{"formula": "V_O near the a-HfO2/a-InGaZnO4 interface", "case": "mixed Ga/In/Zn coordination (1/2/1), 2.4 Å inside a-InGaZnO4 from interface 1", "xc": "HISS", "remark": "one site in one model; one charge is only metastable; the glass itself may hold the carrier; includes a wider rearrangement of the stack; not converged with the cell's size; a lower structure may be missing; the same calculation in HSE06 missed its lab check", "E(+2/0) − E_V, with E_V of amorphous InGaZnO4 [eV]": 3.78}
{"formula": "amorphous SiO2 with 4.1 OH per nm²", "case": "reaction O-[C3H9Si]* + Zr(NMe2)4 → O-Zr(NMe2)3* + [C3H9Si]NMe2 (Zr(NMe2)4 = tetrakis(dimethylamido)zirconium) at a full inhibitor layer of (dimethylamino)trimethylsilane (bound by SiMe3(NMe2) + H* → SiC3H9* + C2H7N; 2.8 per nm²), 1.45 nm² cell, gas at 10 Pa", "xc": "transition-state theory on optB88-vdW//r2SCAN+rVV10", "remark": "not checked against measurements; one patch of a glass that a learned potential made; the slab has a lower form; with estimated vibrations", "log10 of the rate constant from the adsorbed state in s⁻¹ at 250 °C": -12.8}
{"formula": "H-terminated Si0.5Ge0.5(100)-(2×1) surface with one H per dimer atom", "case": "etch step (*Ge)2(*SiH)GeH + H2O(g) → (*Ge)2(*SiH)Ge(OH) + H2(g) (H2O replacing H), A = 1.22 nm² per surface cell", "xc": "r2SCAN+rVV10", "remark": "one random arrangement of the alloy", "r(Ge-O) at the TS, bond formed [Å]": 3.06, "H-H distance at the transition state (a bond that the reaction forms) [Å]": 0.83, "oxygen-hydrogen distance in the transition-state geometry, for the bond that breaks [Å]": 1.62, "germanium-hydrogen distance in the transition-state geometry, for the bond that breaks [Å]": 1.91, "ω_imag at the TS, lower bound on its absolute value [1/cm]": 380}
{"formula": "amorphous form of Ga2O3", "case": "O atom (bonded to 3 Ga; 3.45 Å from the defect) (the lower in coupling of 2 such) at an O vacancy holding one H (charge -1; as H on metal; the missing O was bonded to 4 Ga; nearest metals Ga at 1.2 Å, Ga at 1.5 Å, Ga at 3.2 Å, Ga at 3.4 Å and Ga at 3.4 Å)", "xc": "r2SCAN", "remark": "such values missed their lab check; a learned potential made the glass; metals trap two of the electrons, and in HSE06 such forms are almost never as stable as charge +1", "electric quadrupole coupling constant C_Q of the O-17 nucleus [MHz]": 4.27, "asymmetry parameter of the nuclear quadrupole interaction": 0.62}
{"formula": "clean molybdenum (110) surface", "case": "inhibitor layer of butylamine (bound by BuNH2 → C4H10N* + ½ H2), slab cell with a surface area of 1.54 nm²", "xc": "RPBE//r2SCAN+rVV10", "remark": "r2SCAN+rVV10 missed its lab check on layers' densities and losses", "reaction energy per added molecule from 0 to 0.7 per nm² [eV]": -0.50, "reaction energy per added molecule from 0.7 to 1.3 per nm² [eV]": -0.54, "reaction energy per added molecule from 1.3 to 2 per nm² [eV]": -0.26, "reaction energy per added molecule from 2 to 2.6 per nm² [eV]": -0.41, "reaction energy per added molecule from 2.6 to 3.3 per nm² [eV]": 0.59, "reaction energy per added molecule from 3.3 to 3.9 per nm² [eV]": -0.74}
{"formula": "aqueous [AlF4(H2O)2]⁻", "case": "octahedral, singlet", "xc": "ωB97M-V/SMD//B3LYP-D4 with 12 explicit outer waters", "combined IAO charge of all outer-sphere H2O molecules [e]": -0.03}
{"formula": "chlorine incorporated in place of oxygen in an amorphous oxide of In, Ga and Zn in the atomic ratio 5:1:6", "case": "4-fold O site, pre-defect Zn–O distances 1.91/1.93/1.94/1.98 Å", "xc": "HSE06 (relaxed in HSE06)", "remark": "a learned potential made the glass; not checked against measurements; one site in one model", "charge-state transition level (+1/−1) under the CBM [eV]": -0.52}
{"formula": "clean 2×1-reconstructed Si(001) surface", "case": "band of the P-H stretch of PH2 bonded to Si (2 modes per cell) at the reacting site after the step PH3(g) → PH2* + H* (at the two atoms of one dimer (bare Si and bare C)), A_cell = 2.4 nm²", "xc": "rev-vdW-DF2", "remark": "not checked against measurements; the product may have lower forms", "I_IR per cell (E ⊥ surface) [km/mol]": 2.7}
{"formula": "(110) facet of MgF2", "case": "reaction MgCl* + F* → Mg vacancy + MgFCl(g) at a top Mg atom (originally bonded to 5 F), A = 1.58 nm² per surface cell", "xc": "r2SCAN+rVV10", "remark": "not checked against measurements; a state may be metastable", "E_des of the etch product [eV]": 5.14}
{"formula": "gas-phase dissociation tBuBr → CH3CBrCH3 + CH3", "case": "parent molecule: tert-butyl bromide", "xc": "CCSD(T)//ωB97X-D3(BJ)", "remark": "not checked against measurements", "bond dissociation energy at 0 K [eV]": 3.75}
{"formula": "amorphous InGaZnO4 of low density (5.53 g/cm³)", "case": "O atom (neighbours Ga at 1.81 Å (which has 4 O), Ga at 1.83 Å (4 O), In at 2.26 Å (3 O); 2.77 Å from the defect) at an O vacancy holding one H (charge -1; as H on metal; the missing O was bonded to 4 In; nearest metals In at 1.9 Å, In at 2.0 Å, In at 2.5 Å, In at 2.7 Å and Ga at 3.6 Å)", "xc": "LAK ΔSCF on r2SCAN geometries", "remark": "not checked against measurements; a learned potential made the glass; metals trap two of the electrons, and in HSE06 such forms are almost never as stable as charge +1; includes a lasting rearrangement of the glass; without the cell's charged background, about 0.2 eV higher per unit of positive charge", "ΔBE(O 1s) relative to the O mean in the defect-free film [eV]": 0.14}
{"formula": "5-layer stack of WS2 in AbA BcB CbC BcB CbC stacking", "case": "site letters run upward through the stack, cations lowercase and anions uppercase", "xc": "rev-vdW-DF2", "remark": "not checked against measurements", "mean on-site electrostatic potential of layer 2 with respect to that of layer 1 (layers labeled from the bottom) [mV]": -52.4, "mean on-site electrostatic potential of layer 3 with respect to that of layer 2 (layers labeled from the bottom) [mV]": -0.7, "mean on-site electrostatic potential of layer 4 with respect to that of layer 3 (layers labeled from the bottom) [mV]": -0.1, "mean on-site electrostatic potential of layer 5 with respect to that of layer 4 (layers labeled from the bottom) [mV]": -8.1}
{"formula": "adsorbed CN on the silicon-terminated (210) surface of TiSi (indexed with b < c < a)", "xc": "optB88-vdW//rev-vdW-DF2", "remark": "the same calculation in rev-vdW-DF2 missed its lab check", "formation energy E_f with respect to gaseous CH4, NH3 and H2 [eV]": 1.88}
{"formula": "gaseous ZnEt(NHtBu)", "case": "name: (tert-butylamido)(ethyl)zinc", "xc": "ωB97M-V//ωB97X-D3(BJ)", "remark": "the ion is at best metastable", "Zn 4s contribution to the orbital occupied by the extra electron at the optimized anion geometry [%]": 34, "C 2p contribution to the orbital occupied by the extra electron at the optimized anion geometry [%]": 10, "C 2s contribution to the orbital occupied by the extra electron at the optimized anion geometry [%]": 5, "portion of the geometry-optimised anion's extra-electron orbital falling outside the shells occupied in the free atoms [%]": 43, "excess-electron orbital RMS radius (optimised anion) [Å]": 2.7}
{"formula": "CH2CHC(O)CHCHCHCH/Ni(111) adsorption system", "xc": "RPBE//rev-vdW-DF2", "remark": "the same calculation in rev-vdW-DF2 missed its lab check; close to its periodic image, so may depend on the cell's size", "formation energy E_f with respect to gaseous CH4, H2O and H2 [eV]": 9.84}
{"formula": "reaction of MoO2Cl2(g) with 4 SiHCl3(g) and 3 H2(g) to give MoSi2(s), 2 SiCl3OH(g) and 8 HCl(g)", "xc": "r2SCAN+rVV10//rev-vdW-DF2", "remark": "this method missed its lab check, putting depositions too far uphill", "ZPE-uncorrected reaction energy (electronic energies only) [eV]": 1.65, "reaction Gibbs energy at 200 °C with all gaseous species at partial pressures of 1 bar [eV]": 0.53, "reaction Gibbs energy at 300 °C with all gaseous species at partial pressures of 1 bar [eV]": 0.26, "reaction Gibbs energy at 400 °C with all gaseous species at partial pressures of 1 bar [eV]": -0.01}